## Si dopant on the Zr site at the 180° (010) domain wall in orthorhombic Pca2_1 ZrO2, tetragonal order parameter of opposite sign on the two sides, polar layers in registry, local Pbca stacking, charge q = 0, defect at (0, 0, 0) referred to the nonpolar parent cell, 54 Å² of wall per defect
r2SCAN+rVV10 results
shortest bond length of Si at its most favourable position at the domain wall: 1.68 Å
QB(Si), lowest-energy site at the wall: 3.27 e
shortest bond distance around Si in the more stable domain: 1.68 Å
AIM charge of Si (Bader partitioning) in the domain of lowest energy: 3.27 e